compound & method & Bi-N bond length to the leaving ligand in the reactant [Å] & total Mayer-Wiberg bond order to the leaving ligand & compliance-based force constant of the bond that breaks [N/m] & Bader charge of the leaving ligand in the reactant [e] & D$_e$ to unrelaxed fragments [kJ/mol] \\
\hline
gas-phase reaction BiMe2(NHtBu) → BiMe2 + NHtBu & PBE0-D3(BJ) & 2.152 & 0.85 & 204 & -0.48 & 226 \\
gas-phase reaction Bi(NMe2)3 → Bi(NMe2)2 + NMe2 & PBE0-D3(BJ) & 2.137 & 0.81 & 213 & -0.47 & 218 \\
gas-phase reaction BiMe2(NMe2) → BiMe2 + NMe2 & PBE0-D3(BJ) & 2.153 & 0.83 & 203 & -0.49 & 194 \\
gas-phase reaction BiCl2(NEt2) → BiCl2 + NEt2 & PBE0-D3(BJ) & 2.107 & 0.91 & 235 & -0.40 & 220 \\
gas-phase reaction Bi(NEt2)3 → Bi(NEt2)2 + NEt2 & PBE0-D3(BJ) & 2.153 & 0.81 & 195 & -0.49 & 209 \\